{"compound": "ScZnPO", "space_group": "R-3m, No. 166", "method": "r2SCAN", "volume [Å³/atom]": 15}
{"compound": "Fe2GaB2", "space_group": "Cmmm", "method": "r2SCAN", "largest atomic moment [μB]": 1.57, "magnetisation [T]": 0.77, "size of the spin polarisation at Fermi level [%]": 37, "lead of parallel spins over the best other order [meV per magnetic atom]": 6}
{"compound": "FeVW4Se12", "space_group": "Pm, No. 6", "method": "r2SCAN", "net moment [μB/atom]": 0.0}
{"compound": "ScZr5Ru8Bi2 (110)", "space_group": "P4/mmm, No. 123", "method": "r2SCAN+rVV10", "surface energy [J/m2]": 1.9}
{"compound": "Lu3CuO6", "space_group": "P-1, No. 2", "method": "r2SCAN+U", "volume [Å³/atom]": 12}
{"compound": "InGaAs2", "space_group": "Pca21", "method": "r2SCAN+rVV10", "volume [Å³/atom]": 25}
{"compound": "calcium gallate (CaGa2O4)", "space_group": "Pna2_1, No. 33", "method": "HSE06", "calculated least direct gap [eV]": 4.86, "density [g/cm³]": 4.39, "energy above competing phases [meV/atom]": 1}
{"compound": "Na15SrO(CN2)7(OH)", "space_group": "Cm, No. 8", "method": "r2SCAN+rVV10", "bulk modulus [GPa]": 48}
{"compound": "Ba6PbCo2W3O18", "space_group": "P-3m1, No. 164", "method": "r2SCAN", "density [g/cm³]": 7.64, "energy above competing phases [meV/atom]": 40, "cohesive energy [eV/atom]": 5.89}
{"compound": "BaSrCrTaO6", "space_group": "F-43m, No. 216", "method": "r2SCAN+rVV10", "energy of formation [eV/atom]": -3.2}
{"compound": "Li2MnSc2O5", "space_group": "C2/m, No. 12", "method": "r2SCAN+U", "shear modulus [GPa]": 84, "Young's modulus [GPa]": 209}
{"compound": "ordered Ga1.125Al0.875O3", "space_group": "P1, No. 1", "method": "HSE06", "calculated least direct gap [eV]": 5.30, "calculated band gap with spin-orbit coupling [eV]": 5.30}
{"compound": "Ir2Si (100)", "space_group": "P2/m, No. 10", "method": "r2SCAN", "work function [eV]": 4.9}
{"compound": "nickel metavanadate (NiV2O6)", "space_group": "C2/m, No. 12", "method": "r2SCAN+U", "density [g/cm³]": 3.79}
{"compound": "LaNi2SbP", "space_group": "P4/nmm, No. 129", "method": "r2SCAN", "net moment [μB/atom]": 0.0}
{"compound": "yttrium niobate (YNbO4)", "space_group": "I4_1/amd, No. 141", "method": "r2SCAN", "bulk modulus [GPa]": 136}
{"compound": "Cu3MoAsSe3", "space_group": "R3m, No. 160", "method": "GLLB-SC", "calculated excess of the least direct gap over the band gap in GLLB-SC [eV]": 0.41}
{"compound": "MoTeSe", "space_group": "P31c", "method": "rev-vdW-DF2", "energy of formation [eV/atom]": -0.4}
{"compound": "Sr2AlNbO6", "space_group": "Fm-3m", "method": "DD-r2SCANH with spin-orbit coupling", "excess of the least direct gap over the band gap by DD-r2SCANH [eV]": 0.00}
{"compound": "GdHf6TaO16", "space_group": "P1, No. 1", "method": "r2SCAN", "energy of formation [eV/atom]": -3.7}
{"compound": "MgAl2GeO6", "space_group": "R3, No. 146", "system": "F substituting for O", "method": "the study of a defect in HSE06 (on r2SCAN's structures)", "dopant donor level below the conduction-band bottom, by HSE06 [eV]": 0.91, "defect's acceptor level by HSE06, above the valence-band top [eV]": 5.19, "defect's deepest level by HSE06, from the nearer band edge [eV]": 0.91}
{"compound": "ordered TiGa0.5Al0.5 (110)", "space_group": "P4/mmm, No. 123", "method": "r2SCAN", "surface energy [J/m2]": 1.7}
{"compound": "Ca5Si2O8(O2)", "space_group": "P21/c", "method": "r2SCAN", "hole self-trapping energy [eV]": 1.53, "depth of the self-trapped hole's level [eV]": 2.97, "depth of the level of a hole self-trapped on O [eV]": 2.97}
{"compound": "YMnFeSi2", "space_group": "I-4m2, No. 119", "method": "r2SCAN", "mean energy of a set of vacancies [eV]": 2.28}
{"compound": "NiV2F12", "space_group": "R-3", "method": "r2SCAN+U+rVV10", "volume [Å³/atom]": 12}
{"compound": "greenockite (cadmium sulfide)", "measured": "shear modulus = 15 GPa, Young's modulus = 42 GPa (hexagonal, 293 K, polycrystal average from single-crystal data)", "method": "r2SCAN+rVV10", "shear modulus [GPa]": 16, "Young's modulus [GPa]": 44}
{"compound": "SrBi7V8O32", "space_group": "P1, No. 1", "method": "HSE06", "calculated band gap [eV]": 1.2}
{"compound": "Ta5C4N", "space_group": "R-3m", "system": "interstitial H", "method": "r2SCAN", "binding energy of one added H atom [eV]": -1.72, "volume that one added H atom takes up [Å³]": 2.8, "change of the cell's net moment with one H atom added [μB]": 0.00}
{"compound": "ordered Na0.75Li0.25DyCu6O8", "space_group": "Im-3, No. 204", "method": "r2SCAN+U", "bulk modulus [GPa]": 164}
{"compound": "bismuth oxysulfide (Bi2O2S)", "space_group": "I4/mmm, No. 139", "method": "r2SCAN+rVV10", "volume [Å³/atom]": 17}
{"compound": "In7As5Te3", "space_group": "Cm, No. 8", "method": "HSE06", "calculated band gap [eV]": 0.8}
{"compound": "Rh5Bi8 (100)", "space_group": "P-1, No. 2", "method": "r2SCAN", "remark": "on (100), next to Rh", "barrier to splitting gaseous CH4 in r2SCAN [eV]": 0.40, "barrier to splitting adsorbed CH4 in r2SCAN [eV]": 0.72, "transition-state energy for splitting CH4 in r2SCAN [eV]": 0.40, "energy of CH4's fragments side by side in r2SCAN [eV]": 0.26}